Computed values

With PET-OMat-S (machine-learned potential), we obtain for cristobalite-type PNO in I212121 a mean atomic volume of 13.0 Å³/atom.

Calculations on CdAl4As4S in R3m with DFT-PBEsol yield a mean atomic volume of 23.1 Å³/atom.